Simulation summary

tetragonal Ba2S [P4/nmm]
functional: r2SCAN
DOS near EF (about ±0.4 eV): 0.760 states/eV per atom